DFT results

compound & symmetry & case & functional & superconducting critical temperature T$_c$ with 0.1 added electrons per atom in r2SCAN [K] & anisotropic T$_c$ at a doping of 0.1 electrons per atom (r2SCAN) [K] & r2SCAN electron-phonon coupling constant λ at a doping of 0.1 electrons per atom & Allen-Dynes logarithmic average frequency ω$_{ln}$ for n-type doping of 0.1 carriers per atom, calculated with r2SCAN [meV] \\
\hline
Hf$_2$ZrN$_4$ & Fd-3m & carriers: electrons, per-atom: 0.1 & r²SCAN & 10.5 & 17.9 & 0.64 & 36.1 \\
KNaAl2Te4 & P4/mcc & carriers: electrons, per-atom: 0.1 & r²SCAN & 15.2 & 15.3 & 2.19 & 7.1 \\
SmInS$_3$ & Pnma & carriers: electrons, per-atom: 0.1 & r²SCAN & 7.6 & 8.1 & 0.77 & 15.8 \\
SnS$_2$ (tin disulfide) & Fd-3m & carriers: electrons, per-atom: 0.1 & r²SCAN & 8.7 & 8.5 & 0.75 & 18.4 \\